DFT results

CoGa3(100) [P42/mnm] on top of Mg(10-11) [P63/mmc] | r2SCAN+rVV10 | work of separation per unit area 1.95 J/m^2 | shortest nearest-neighbour distance across the interface 2.55 angstrom | contact potential difference V_CPD 0.476 eV
Ca4Bi2O(001) [I4/mmm] on top of ScTaO4(11-1) [P2/c] | r2SCAN+rVV10 | work of separation per unit area 0.771 J/m^2 | shortest nearest-neighbour distance across the interface 2.20 angstrom | interface dipole barrier -0.158 eV
HfH2(101) [I4/mmm] on top of ScPt3(100) [Pm-3m] | r2SCAN+rVV10 | work of separation per unit area 4.00 J/m^2 | shortest nearest-neighbour distance across the interface 2.50 angstrom | contact potential difference V_CPD -1.49 eV
SrCaSi(101) [Pnma] on top of RbAlF4(100) [P4/mbm] | r2SCAN+rVV10 | work of separation per unit area 0.611 J/m^2 | shortest nearest-neighbour distance across the interface 2.42 angstrom | interface dipole barrier 1.33 eV
InGaP2(100) [P-4m2] [zincblende (110)] on top of Sb2S3(100) [Pnma] | r2SCAN+rVV10 | work of separation per unit area 0.396 J/m^2 | shortest nearest-neighbour distance across the interface 2.70 angstrom | interface dipole barrier 0.423 eV
Fm-3m Pd(111) on Fd-3m LaRh2(111) | r2SCAN+rVV10 | work of separation per unit area 3.35 J/m^2 | shortest nearest-neighbour distance across the interface 2.58 angstrom | contact potential difference V_CPD 2.33 eV
WN(10-12) [P-6m2] on top of SrBi2Ta2O9(100) [Cmc21] | r2SCAN+rVV10 (remark: this method failed a lab check: work of separation) | work of separation per unit area 3.80 J/m^2
YIr2(111) [Fd-3m] on top of CuNbO3(021) [C2/m] | r2SCAN+rVV10 (remark: this method failed a lab check: work of separation) | work of separation per unit area 2.41 J/m^2
GeTe(100) [Fm-3m] on top of Ba2SnO4(001) [I4/mmm] | r2SCAN+rVV10 | work of separation per unit area 0.578 J/m^2 | shortest nearest-neighbour distance across the interface 2.09 angstrom | interface dipole barrier 3.80 eV
ZnIn2Te4(100) [I-4] on top of ZnGa2O4(100) [Fd-3m] | r2SCAN+rVV10 | work of separation per unit area 1.10 J/m^2 | shortest nearest-neighbour distance across the interface 2.08 angstrom | interface dipole barrier 0.126 eV
Fm-3m ThSe(100) on P-3m1 PtS2(0001) | r2SCAN+rVV10 (remark: this method failed a lab check: work of separation) | work of separation per unit area 1.86 J/m^2
Pnma PtSi(101) on Pmmn TaNi3(100) | r2SCAN+rVV10 | work of separation per unit area 3.98 J/m^2 | shortest nearest-neighbour distance across the interface 2.31 angstrom | contact potential difference V_CPD 0.0912 eV
P42/mnm IrO2(100) on Ia-3 Gd2O3(110) | r2SCAN+rVV10 (remark: this method failed a lab check: work of separation) | work of separation per unit area 1.82 J/m^2
InBO3(10-14) [R-3c] on top of C(100) [Fd-3m] | r2SCAN+rVV10 | work of separation per unit area 1.88 J/m^2 | shortest nearest-neighbour distance across the interface 1.40 angstrom | interface dipole barrier -0.517 eV
TiAl3(112) [I4/mmm] on top of GeTe(11-20) [R3m], coincidence cell 2 | r2SCAN+rVV10 (remark: this method failed a lab check: work of separation) | work of separation per unit area 1.30 J/m^2
Ni2Ge(001) [Pnma] on top of BaO(100) [Fm-3m] | r2SCAN+rVV10 (remark: this method failed a lab check: work of separation) | work of separation per unit area 1.56 J/m^2
HfS2(0001) [P-3m1] on top of MoSe2(0001) [P63/mmc] | r2SCAN+rVV10 | work of separation per unit area 0.275 J/m^2 | shortest nearest-neighbour distance across the interface 3.42 angstrom | interface dipole barrier 0.0537 eV
Fm-3m Ag(111) on P-1 Mg2V2O7(010) | r2SCAN+rVV10 (remark: this method failed a lab check: work of separation) | work of separation per unit area 0.530 J/m^2
ZrO2(111) [Fm-3m] on top of HfO2(101) [P42/nmc] | r2SCAN+rVV10 | work of separation per unit area 2.87 J/m^2 | shortest nearest-neighbour distance across the interface 2.07 angstrom | interface dipole barrier -0.139 eV
AlInP2(100) [P-4m2] [zincblende (110)] on top of Ba4As2O(001) [I4/mmm] | r2SCAN+rVV10 | work of separation per unit area 0.856 J/m^2 | shortest nearest-neighbour distance across the interface 2.56 angstrom | interface dipole barrier 1.95 eV
Pmc21 AlInN2(010) [wurtzite (10-10)] on R-3c Al2O3(01-12) | r2SCAN+rVV10 | work of separation per unit area 1.27 J/m^2 | shortest nearest-neighbour distance across the interface 2.02 angstrom | interface dipole barrier -0.457 eV
Bi4Se3(0001) [R-3m] on top of CaCO3(0001) [R-3c] | r2SCAN+rVV10 (remark: this method failed a lab check: work of separation) | work of separation per unit area 0.230 J/m^2
Fd-3m YPt2(110) on Pm-3m LaZn(110) | r2SCAN+rVV10 | work of separation per unit area 2.97 J/m^2 | shortest nearest-neighbour distance across the interface 2.51 angstrom | contact potential difference V_CPD 1.31 eV
LuPd(100) [Pm-3m] on top of TaN(100) [Fm-3m] | r2SCAN+rVV10 | work of separation per unit area 2.76 J/m^2 | shortest nearest-neighbour distance across the interface 2.25 angstrom | contact potential difference V_CPD 0.396 eV
Fm-3m Cs2ZrCl6(111) on P63/mmc Li3P(0001) | r2SCAN+rVV10 | work of separation per unit area 0.321 J/m^2 | shortest nearest-neighbour distance across the interface 2.54 angstrom | interface dipole barrier 0.102 eV
NiS(11-20) [R3m] on top of HfMo2(100) [Fd-3m] | r2SCAN+rVV10 | work of separation per unit area 4.34 J/m^2 | shortest nearest-neighbour distance across the interface 2.29 angstrom | contact potential difference V_CPD 2.07 eV
P21/m Bi2In4S9(100) on Pnnm In4Se3(100) | r2SCAN+rVV10 | work of separation per unit area 0.421 J/m^2 | shortest nearest-neighbour distance across the interface 2.66 angstrom | interface dipole barrier -0.432 eV
Fe(111) [Im-3m] on top of RbSmO2(0001) [R-3m] | r2SCAN+rVV10 (remark: this method failed a lab check: work of separation) | work of separation per unit area 0.319 J/m^2
P63/mmc CrSb(10-10) on P63/mmc MoS2(0001) | r2SCAN+rVV10 (remark: this method failed a lab check: work of separation) | work of separation per unit area 0.341 J/m^2
MoS2(0001) [R3m] on top of InGaP2(112) [P-4m2] [zincblende (110)] | r2SCAN+rVV10 | work of separation per unit area 0.268 J/m^2 | shortest nearest-neighbour distance across the interface 3.27 angstrom | interface dipole barrier 0.0714 eV
Re(0001) [P63/mmc] on top of BiNbO4(010) [Pnna] | r2SCAN+rVV10 (remark: this method failed a lab check: work of separation) | work of separation per unit area 0.876 J/m^2
RbSmS2(10-11) [R-3m] on top of Sb2Te3(0001) [R-3m], coincidence cell 2 | r2SCAN+rVV10 | work of separation per unit area 0.205 J/m^2 | shortest nearest-neighbour distance across the interface 3.42 angstrom | interface dipole barrier -0.709 eV